DFT results

DFT-LDA run on HfTi3Si8 (space group C222) finished: longest center-to-vertex distance in the Si coordination polyhedron = 3.258 Å